Calculated properties

We ran a mean-field microkinetic model on RPBE//rev-vdW-DF2 (worse than guessing on published processes) on the three-step CpRh(η4-C4H6)/O$_2$/H$_2$ thermal ALD process for Rh on Rh(111) (doses: 10 Pa for 2 s then 100 Pa for 10 s then 100 Pa for 10 s, with 5 s purges) (remark: this model missed its lab check; the precursor already loosens a ligand as it lands; the model has no sink for the precursor's carbon, so any that stays limits growth; self-limited growth, with solid C favoured) and found that its net Rh GPC at 200 °C is 0.65 atoms/nm².